Simulation summary

ilmenite-type CuVO₃ (R-3, No. 148), v_Cu× defect, Cu-rich by r²SCAN -> defect formation enthalpy ΔHf 0.4 eV
La₁₀Si₈O₃ (P6/mmm, No. 191), V_O× defect, O-rich by r²SCAN -> defect formation enthalpy ΔHf 6.2 eV